- polar orthorhombic Hf₀.₅Zr₀.₅O₂ (space group 29) with a cation-site Ce fraction of 12.5%, relaxed lattice parameters and positions (zero stress), one Hf₁₄Zr₁₄Ce₄O₆₄ SQS, no configurational averaging: r²SCAN (remark: not checked against measurements) mean optical permittivity 5.15
- monoclinic (P21/c) Hf0.5Zr0.5O2 with Ga on 12.5% of the cation sites and Ta on 12.5% of the cation sites, stress-free, one quasi-random Hf12Zr12Ga4Ta4O64 cell: GGA-PBEsol (remark: not checked against measurements) mean optical permittivity 5.21